First-principles data

gaseous SeCl(OSiMe3), name: chloro(trimethylsiloxo)selenium; ωB97X-D3(BJ); Se Hirshfeld charge 0.21 e; Cl Hirshfeld charge -0.11 e; Hirshfeld charge of the trimethylsilanolate ligand -0.11 e
amorphous SiCN:H dielectric whose H atomic fraction is 21% (represented by Si46N32C26H28), reaction Si-N + H2 → Si-H + H-N of one molecule with one Si-N bond, a single 1.74 Å bond taken as typical, Si under attack has 2 Si–N and 2 Si–C bonds, leaving N bridges 3 Si with angles of 90° and 129° to the attacked bond; r2SCAN+rVV10 (remark: this method missed its lab check on reaction energies; the glass is a bond-switching model; other bonds change too; this glass's gap and easiest reactions may be those of defects; the attacked bond doesn't fully break); energy of the product minus that of the free molecule plus the empty glass 1.60 eV
monoclinic Ga2O3, (Be_Ga + Be_Ga) complex, charge -1, spin 1/2, on the Ga site with 4 O at a mean 1.84 Å and the Ga site with 4 O at a mean 1.84 Å, about Cs symmetry, nucleus: Ga with 6 O at 1.92 to 2.21 Å, 4.41 Å from the atom with the most spin, mean of 2 alike; PBEsol on HSE06 geometries (remark: the isotropic part lacks core polarization); isotropic hf interaction constant a of ⁶⁹Ga -5.25 MHz; Ga-69 dipolar hyperfine constant A_dip (A∥ = A_iso + 2A_dip) 0.65 MHz
the gas-phase silylation Ir(EtCp)(CO)2 + SiH4 → Ir(SiH3)(CO)2 + EtCpH, EtCpH: 1-ethylcyclopentadiene; ωB97X-D3(BJ); internuclear separation of the reacting Ir–C bond in the first reactant 2.23 angstrom; Ir–C Mayer bond order in the first reactant (reacting bond) 1.79; net charge on the Ir atom in reactant 1 by Hirshfeld partitioning 0.04 e; bond distance d(H–Si) (reactant 2, reacting bond) 1.48 angstrom; Mayer bond order in reactant 2 of the H–Si bond involved in the reaction 0.96
rutile TiO2 [P4_2/mnm], (F_O + Al_Ti) complex, charge +1, spin 1/2, about C1 symmetry, nucleus: O with 2 Ti at 1.87 to 2.03 Å and 1 Al at 1.93 Å, 2.66 Å from the atom with the most spin; PBEsol on HSE06 geometries; isotropic ¹⁷O hyperfine constant A_iso -2.80 MHz; ¹⁷O dipolar hyperfine coupling T (A∥ = a_iso + 2T) -6.61 MHz; C_Q(¹⁷O) -1.55 MHz; site spin magnetisation (Voronoi-cell integration) 0.041 electrons
In1 P1, (S_P + Be_In) complex, charge-state-specific ground-state geometry; HSE; hydrostatic strain-induced shift in formation energy for charge state q = 0 at ΔV/V = -1.5% -160 meV; hydrostatic strain-induced shift in formation energy for charge state q = 0 at ΔV/V = +1.5% 150 meV; ΔE_f at -2% biaxial strain in the (001) plane, lowest-energy defect orientation, q = 0 -201 meV; ΔE_f at +2% biaxial strain in the (001) plane, lowest-energy defect orientation, q = 0 182 meV; E_form(ε = -1%) − E_form(ε = 0), uniaxial σ ∥ [110], q = 0, lowest-energy orientation -52 meV; E_form(ε = +1%) − E_form(ε = 0), uniaxial σ ∥ [110], q = 0, lowest-energy orientation 42 meV
perovskite cell of 8 SrHfO3 units with 1 of its hafnium atoms replaced by cerium, space group P-1, zero stress, pseudocubic axes with a ≤ b ≤ c; r2SCAN+rVV10 (remark: not checked against measurements); lattice parameter a 4.098 angstrom; unit-cell edge length b 4.103 angstrom; c-axis length 4.105 angstrom; V_f.u. 69.03 Å^3; average bond angle at anions shared by neighboring octahedra 155.7 degrees; max(abs(α − 90°), abs(β − 90°), abs(γ − 90°)) 0.4 degrees
elementary step AlI3* → AlI2* + I* on the Al termination of Al3Ta(110) at 8.6 nm⁻² Cl precoverage, slab cell with a surface area of 1.4 nm²; rev-vdW-DF2 (remark: this method missed its lab check on clean surfaces' barriers; the layer has a lower arrangement that the search missed; the surface itself rearranges; counts from the reactant's rearranged layer; may include a further rebuilding of the surface); transition-state level on the energy profile, with the gas-phase reactant as zero 0.44 eV
CO2(ads) → CO(ads) + O(ads) on HfN(100) with mixed Hf/N termination; harmonic transition-state theory on r2SCAN+rVV10//rev-vdW-DF2 (remark: the same calculation in rev-vdW-DF2 missed its lab check on barriers); log10 k_fwd (s⁻¹) at 200 °C 9.2; log10 k_fwd (s⁻¹) at 300 °C 10.0; log10 k_fwd (s⁻¹) at 400 °C 10.6; log10 of the reverse rate constant in s⁻¹ at 300 °C, per site at unit coverages 9.7; log10 of the probability of reaction per surface impingement from the gas at 300 °C 0.0
Al3Sc [Pm-3m], L12 structure, under a constant hydrostatic pressure of 4 GPa, in shear on (111) along [11-2], other stresses relaxed, stress and strain counted from the hydrostatic state; r²SCAN; τ_true(γ = 1.4%) 1.28 GPa; τ_true(γ = 3.5%) 3.08 GPa; τ_true(γ = 7%) 5.56 GPa; τ_true(γ = 10.5%) 7.15 GPa; τ_true(γ = 14%) 7.70 GPa; τ_true(γ = 17.5%) 8.05 GPa
amorphous In-Ga mixed oxide with a molar In-to-Ga ratio of 1:2, O atom (neighbours Ga at 1.84 Å (which has 4 O), Ga at 1.88 Å (5 O), In at 2.23 Å (6 O)), defect-free, quenched sample 4, rearranged to a lower-energy structure, broadened by 1 eV, energy axis aligned to the experimental ZnO peak; LAK with a full core hole on r2SCAN geometries (remark: such values missed their lab check; a learned potential made the glass); X-ray absorption onset E_onset at the O K edge (0.25 Mb criterion) 531.97 eV; intensity-weighted mean energy of the O K-edge absorption (528–548 eV) 538.45 eV; energy of the 1st of 3 peaks in the oxygen K-edge X-ray absorption spectrum 533.8 eV; O K-edge NEXAFS peak energy (2nd peak out of 3) 537.1 eV; photon energy at the 3rd of 3 O K-edge absorption maxima 538.4 eV
adsorbate-free Ta(110), surface Ta atom (bonded to 10 Ta, and to Cl and Si of the adsorbate; 0.1 Å above the adsorbate-free surface's top heavy atom) beside reacted Si2Cl6 (split into ClSi (on Ta), 5 × Cl (on Ta) and Si (on Ta)), 0.81 nm⁻² coverage; r2SCAN on r2SCAN+rVV10 geometries (remark: other products may be lower); Q_Bader of Ta (ground state) 0.33 e; q_Bader(Ta) with the core hole (hole charge included) -0.40 e
molybdenite (MoS2) [P6_3/mmc], Bi_Mo; DD-RSH-CAM (remark: spin-orbit coupling matters here, and is left out; a charge may not be stable; this method missed its lab check); (-/2-) defect level below the bottom of the conduction band 0.17 eV
H interstitial near the amorphous HfO2/monolayer WS2 interface, d = 4.3 Å from interface 1 into a-HfO2, first shell: 1 Hf / 1 O (charge +1), 2 Hf (charge -1); r2SCAN+rVV10 (remark: one site in one model; shallow levels aren't counted); stable charge state across the band gap of monolayer WS2 1 e
solid Fe(C12H12) (C12H12 has SMILES c1c[cH-]c(CCc2ccc[cH-]2)c1), molecular solid, Pbca (No. 61), 8 formula units per unit cell; rev-vdW-DF2; mean distance between bonded iron and carbon atoms 2.025 angstrom; smallest intermolecular C–H separation 2.60 angstrom; shortest intermolecular H···H distance 2.29 angstrom; shortest intermolecular C···C distance 3.59 angstrom; smallest intermolecular Fe–C separation 3.94 angstrom
Hf1 O4 Zr1 [Pc], (V_O + Y_Zr) complex, polar orthorhombic phase, Hf and Zr in alternate (001) planes, charge 0, spin 1/2, on the O site with 1 Hf and 2 Zr at a mean 2.11 Å, about C1 symmetry, nucleus: Zr with 6 O at 2.01 to 2.25 Å, 3.59 Å from the atom with the most spin; HSE (remark: the isotropic part is numerically unsure by about 3 MHz; the isotropic part lacks core polarization); ⁹¹Zr isotropic hyperfine coupling constant -40.1 MHz